compound; case; functional; remark; binding energy of the Mo 3d5/2 photoemission line (zero at the Fermi level, calibrated using one measured line) [eV]; Mo 3d5/2 binding energy shift relative to the substrate peak [eV]
bare Mo(110); "surface Mo atom (bonded to 10 Mo, and to 2 C of the adsorbate; level with the adsorbate-free surface's top heavy atom; one of 2 alike) beside intact adsorbed pyrrole, coverage 0.89 per nm²"; PBEsol ΔSCF on r2SCAN+rVV10 geometries; its lab check passed, but had no case like this; 227.55; -0.34